Computed values

According to DFT-PBEsol, P_Se in Cu2HfS2Se (#2) (substitution level 1/4) has a ΔE_sub of 0.84 eV.
At the optB86b-vdW level, Al_B (6-fold site) in ruthenium boride (Ru2B3) (#194) (substitution level 1/24) (remark: doubtful: it includes the strain energy of another functional's geometry) shows a ΔE_sub of 1.56 eV.
According to DFT-r2SCAN, Zn_Al (13-fold site) in Ru-Al compound Ru5Al6 (#12) (substitution level 1/18) has a ΔE_sub of 1.55 eV.
At the SevenNet-0 (machine-learned potential) level, Hf_Ti (8-fold site) in titanium antimonide (Ti5Sb3) (#193) (substitution level 1/20) shows a ΔE_sub of 0.30 eV.